Calculated properties

am-SiO$_2$ with a surface OH concentration of 4.1 per nm², C atom (in C6H16NSi; bonded to H, N and 2 C; one of 2 alike) of reacted SiH3(NiPr2) (split into C6H16NSi (on O) and H (on Si)), coverage 0.69 × 10¹⁴ cm⁻² by r2SCAN on r2SCAN+rVV10 geometries (remark: one small patch, and a learned potential made the glass; the surface is metastable, as it has a lower form; other products may be lower) => net Bader charge of the carbon atom in the ground state 0.39 e, net Bader charge of the core-ionized carbon atom, core-hole charge included -0.72 e, increase in the adsorbate's Bader electron population with the core hole (an overestimate of the charge transfer) 0.08